Formula, Space group, System, Theory, Remark, Result
Mg3Au, P63/mmc, -, PBEsol, -, DOS within ~0.2 eV of E_F 0.311 states/eV per atom
hcp Ti, -, -, LDA, -, DOS within ~0.2 eV of E_F 1.058 states/eV per atom; ⟨v_F⟩ 2.768 10⁵ m/s
Si2TaTi(100) surface, Immm, t_film = 7.1 Å, PBE, doubtful, DOS within ~0.2 eV of E_F 0.686 states/eV per atom
Si2Ti, -, "film, in (001) orientation,, about 9 Å thick, with tantalum in place of the outermost titanium", PBE, -, DOS within ~0.2 eV of E_F 0.705 states/eV per atom